RbHg₂ (space group Imma) was studied in DFT-PBEsol, where its clean-limit coherence length equals 403 nm, its twice the first moment of the Eliashberg function α²F(ω) equals 18 meV², its relative spread of the superconducting gap Δk across the Fermi surface equals 84 %, its clean-limit London penetration depth equals 66 nm and its ωln equals 4.1 meV.
Within DFT-PBEsol, Li₃Au (space group Fm-3m) is found to have a clean-limit coherence length of 522 nm, a twice the first moment of the Eliashberg function α²F(ω) of 221 meV², a relative spread of the superconducting gap Δk across the Fermi surface of 51 %, a clean-limit London penetration depth of 43 nm and an ωln of 6.2 meV.
LaAuSb₂ (space group P4/nmm) was studied in DFT-PBEsol, where its clean-limit coherence length equals 754 nm, its twice the first moment of the Eliashberg function α²F(ω) equals 66 meV², its relative spread of the superconducting gap Δk across the Fermi surface equals 110 %, its clean-limit London penetration depth equals 55 nm and its ωln equals 9.1 meV.
Within DFT-PBEsol, Hg₃Tl (space group Pm-3m) is found to have a clean-limit coherence length of 336 nm, a twice the first moment of the Eliashberg function α²F(ω) of 21 meV², a relative spread of the superconducting gap Δk across the Fermi surface of 20 %, a clean-limit London penetration depth of 39 nm and an ωln of 3.2 meV.
B2 LaMg (space group Pm-3m) was studied in DFT-PBEsol, where its clean-limit coherence length equals 547 nm, its twice the first moment of the Eliashberg function α²F(ω) equals 89 meV², its clean-limit London penetration depth equals 63 nm and its ωln equals 9.9 meV.
Th₂Al (space group I4/mcm) was studied in DFT-PBEsol, where its clean-limit coherence length equals 296 nm, its twice the first moment of the Eliashberg function α²F(ω) equals 100 meV², its relative spread of the superconducting gap Δk across the Fermi surface equals 30 %, its clean-limit London penetration depth equals 59 nm and its ωln equals 9.5 meV.
La₂CCl (space group R-3m) was studied in DFT-PBEsol, where its clean-limit coherence length equals 2033 nm, its twice the first moment of the Eliashberg function α²F(ω) equals 233 meV², its clean-limit London penetration depth equals 64 nm and its ωln equals 17.6 meV.
L21 YAg₂In was studied in DFT-PBEsol, where its clean-limit coherence length equals 4928 nm, its twice the first moment of the Eliashberg function α²F(ω) equals 49 meV², its clean-limit London penetration depth equals 48 nm and its ωln equals 8.1 meV.